DFT results

Within r2SCAN meta-GGA, the (100) surface of BaSrRu2O6 [I-42m] (11.1 Å film) is found to have a magnetic moment per atom of 0.42 μB per atom. The (010) face of NiPuC₂ [Amm2, #38] (4.5 Å film) was studied in HSE06 hybrid DFT, where its magnetic moment per atom equals 1.43 μB per atom. Within HSEsol, a (110)-cut slab of Co₂TiSi (about 8 Å thick, with Ni for the outermost Co) (remark: doubtful) is found to have a magnetic moment per atom of 0.26 μB per atom. Within HSE06 hybrid DFT, the (100) face of IrFe₇ [I4/mmm, #139] (6.0 Å film) is found to have a magnetic moment per atom of 2.74 μB per atom. Within r2SCAN meta-GGA, Ta₄WCrZr₂C₈ [P1̄, #2] is found to have a magnetic moment per atom of 0.14 μB per atom. The (100) surface of SrFeCoSi2 [I-4m2] (11.9 Å film) was studied in r2SCAN meta-GGA (remark: doubtful), where its magnetic moment per atom equals 0.35 μB per atom. Within DFT (PBEsol), V3Co4Ga [Fmmm] (remark: doubtful: it relaxed to a cell whose proportions differ from the given one's by over 8%) is found to have a magnetic moment per atom of 0.72 μB per atom. The (101) face of Co₃ZrSc₂ [P4/mmm, #123] (11.8 Å film) was studied in HSE06 hybrid DFT, where its magnetic moment per atom equals 0.27 μB per atom. The (010) face of neodymium dioxide [C2/m, #12] (4.0 Å film) was studied in r2SCAN meta-GGA, where its magnetic moment per atom equals 1.00 μB per atom. Within DFT (PBEsol), the (111) surface of HoTl3 [Pm-3m] (5.4 Å film) is found to have a magnetic moment per atom of 0.84 μB per atom. Within HSE06 hybrid DFT, a 2D sheet of Co₂TeO₃Cl₂ [P2₁/m, #11] (2 layers) is found to have a magnetic moment per atom of 0.75 μB per atom. Within r²SCAN+rVV10, the (001) face of CrNaF₆ [Fm3̄m, #225] (12.2 Å film) is found to have a magnetic moment per atom of 0.12 μB per atom.